DFT results

compound; symmetry; system; method; remark; A_iso(¹⁸¹Ta) [MHz]
HfZrO4; Pc; Ta on Hf's site next to Y on Zr's site, polar orthorhombic phase, Hf and Zr in alternate (001) planes, charge +1, spin 1/2, about C1 symmetry, nucleus: Ta with 7 O at 1.92 to 2.26 Å, part of the defect, 4.84 Å from the atom with the most spin; DD-PBE0 on HSE06 geometries; "transition-metal guests' couplings missed their lab check; a lower, rearranged state exists; the PAW potential made test molecules' isotropic parts too large; the isotropic part lacks core polarization"; 0.33
monoclinic hafnium oxide; P2_1/c; Ta_Hf–Al_Hf, charge +1, spin 1/2, about C1 symmetry, nucleus: Ta with 7 O at 1.95 to 2.24 Å, part of the defect, 4.04 Å from the atom with the most spin; PBEsol on HSE06 geometries; "transition-metal guests' couplings missed their lab check; a lower, rearranged state exists; the PAW potential made test molecules' isotropic parts too large; the isotropic part lacks core polarization"; -0.76